DFT results

According to r2SCAN+rVV10, the thallium lead zirconium sulfide Tl2PbZrS4 (No. 15) has an avg. on-site spring constant k of Tl of 29 N/m, an avg. on-site spring constant k of Pb of 60 N/m, an avg. on-site spring constant k of Zr of 144 N/m and an avg. on-site spring constant k of S of 86 N/m.
At the r2SCAN+U level, the lanthanum molybdenum oxide La5Mo4O16 (No. 1) shows an avg. on-site spring constant k of La of 165 N/m, an avg. on-site spring constant k of Mo of 480 N/m and an avg. on-site spring constant k of O of 181 N/m.